Simulation summary

* MgVO3 [Cmcm]: hybrid DFT (HSE06) (remark: doubtful) theoretical widest gap in the density of states around E<sub>F</sub> 4.010 eV
* davemaoite (CaSiO<sub>3</sub>) [Pm-3m], hydrogen dopant on an oxygen site (HO), site fraction 1/24: hybrid DFT (HSE06) theoretical widest gap in the density of states around E<sub>F</sub> 4.030 eV, theoretical HOMO-LUMO gap 1.175 eV, total magnetic moment per cell 1 Bohr magnetons, largest on-site spin moment 0.119 Bohr magnetons